compound, space group, case, method, AIMD crystal volume at 700 K [Å3/atom]
ThTe₂, P3̄m1, "temperature: 700, phases: crystal", r²SCAN+rVV10, 41.14
AuIn₂, Fm3̄m, "temperature: 700, phases: crystal", r2SCAN, 24.77
LaAl₄, I4/mmm, "temperature: 700, phases: crystal", r2SCAN, 21.92